{"formula": "clean Cu(111)", "case": "reaction HfCp(NMe2)3 → Hf(C5H5)(NMe2)2* + NMe2* (HfCp(NMe2)3 = (cyclopentadienyl)tris(dimethylamido)hafnium) at a full inhibitor layer of (dimethylamino)dimethyl(octyl)silane (bound by SiMe2(nOct)(NMe2) → SiC12H28N* + ½ H2; 1.3 per nm²), 1.48 nm² cell", "xc": "r2SCAN+rVV10", "remark": "an unconfirmed saddle", "Bader partial charge on the reacting Cu atom in the transition-state structure [e]": 0.01, "Bader partial charge on the reacting Hf atom in the transition-state structure [e]": 2.30, "Bader partial charge on the reacting N atom in the transition-state structure [e]": -1.12}
{"formula": "amorphous HfO2 bearing 6.7 fluorine atoms per square nanometer", "case": "reaction MoO2Cl2 → MoO2Cl* + Cl* (with one of the surface's O pulled off it and onto the Mo in the product's settled form), 1.19 nm² cell", "xc": "r2SCAN+rVV10", "remark": "one patch of a glass that a learned potential made; the slab has a lower form", "Bader partial charge on the reacting Hf atom in the transition-state structure [e]": 2.71, "Bader partial charge on the reacting O atom in the transition-state structure [e]": -1.22, "Bader partial charge on the reacting Mo atom in the transition-state structure [e]": 2.58, "Bader partial charge on the reacting Cl atom in the transition-state structure [e]": -0.72}
{"formula": "clean Ru(0001)", "case": "reaction MeSO3H → CH3O3S* + H* (by C-H scission; MeSO3H = methanesulfonic acid), 1.01 nm² cell", "xc": "RPBE//r2SCAN+rVV10", "remark": "r2SCAN+rVV10 missed its lab check on barriers", "transition-state energy relative to the separated reactants [eV]": 1.07}
{"formula": "clean W(110)", "case": "reaction WF6 → WF5* + F* at a full inhibitor layer of acetic acid (bound by AcOH → C2H3O2* + ½ H2; 7.4 per nm²), less one molecule per cell,, 1.48 nm² cell, gas at 10 Pa", "xc": "transition-state theory on rev-vdW-DF2//r2SCAN+rVV10", "remark": "not checked against measurements; from a constrained structure, not a true saddle; the adsorbed precursor is ionized, so this holds only at about one per cell; the inhibitors move aside, over an unknown barrier; the product can fall back, so it assumes a further step that takes 1 s; with estimated vibrations", "common logarithm of the net per-site reaction rate in s⁻¹ at 250 °C, competition from other reactions ignored": -16.0, "common logarithm of the net per-site reaction rate in s⁻¹ at 400 °C, competition from other reactions ignored": -15.1, "common logarithm of the net per-site reaction rate in s⁻¹ at 550 °C, competition from other reactions ignored": -14.6}